Computed values

[HSE06] near-interface O vacancy with 2 N substituted for 2 O beside it, for amorphous Al2O3 on amorphous In3GaZn2O8, 0.4 Å into the amorphous Al2O3 from interface 1 (remark: one site in one model; shallow levels aren't counted; a broken-symmetry spin state): stable charge with the Fermi level at the VBM of amorphous In3GaZn2O8 = 2 e, stable charge with the Fermi level at the CBM of amorphous In3GaZn2O8 = 0.00 e
[TASK] an O vacancy near the interface of amorphous HfO2 on amorphous In3GaZn2O8, 2.9 Å into the amorphous In3GaZn2O8 from interface 1, at a site bonded to 2 Ga + 2 In (remark: one site in one model; shallow levels aren't counted; includes a wider rearrangement of the stack; a lower structure may be missing): stable charge with the Fermi level at the VBM of amorphous In3GaZn2O8 = 2 e, stable charge with the Fermi level at the CBM of amorphous In3GaZn2O8 = 0.00 e